First-principles data

We ran r2SCAN+rVV10 on ZnK2Te2 (space group Ibam) and found that its net moment is 0.00 μB/atom.
When KTlCl4 (space group I41/a) is calculated with DD-RSH-CAM with spin-orbit coupling, the theoretical excess of the least direct gap over the band gap by DD-RSH-CAM is 0.00 eV.
We ran r²SCAN on AlMg3Sr2 (space group R-3m) and found that its share of sunlight that a flat surface absorbs is 29 %, its plasmonic quality −ε1/ε2 at 300 nm is 1.15, its reflectance at 300 nm is 61 % and its transmittance of daylight through a film 10 nm thick is 43 %.
We ran GGA-PBEsol on ThLa3As4 (space group Pm-3m) and found that its resistivity at 300 K of a square wire 8 nm wide is 43.2 μΩ cm.